amorphous ternary oxide containing gallium and zinc in a mole ratio of 1 to 1, O atom (bonded to 1 Ga and 2 Zn; 3.57 Å from the defect) at an O vacancy (charge +2; the missing O was bonded to 3 Ga; nearest metals Ga at 1.8 Å, Ga at 1.8 Å, Ga at 2.3 Å, Zn at 3.3 Å and Zn at 3.4 Å) / DFT (r2SCAN) (remark: not checked against measurements; a learned potential made the glass; includes a lasting rearrangement of the glass; without the cell's charged background, about 0.2 eV higher per unit of positive charge; with the core hole its sign may differ) / O 1s binding energy shift in the initial-state approximation, relative to the O mean in the pristine film -0.56 eV / O 1s binding energy shift in the initial-state approximation, relative to the same atom without the defect 0.03 eV
AlN (wurtzite), In content 16.7% and La content 16.7% of cation sites, stress-free, Al$_{32}$In$_{8}$La$_{8}$N$_{48}$ SQS supercell, one configuration, monodomain / hybrid DFT (HSE06) (remark: not checked against measurements) / piezoelectric stress coefficient e$_{33}$ 1.22 C m⁻² / piezoelectric stress coefficient e$_{31}$ -0.57 C m⁻² / piezoelectric stress coefficient e$_{15}$ -0.50 C m⁻² / e$_{31}$,f -1.00 C m⁻²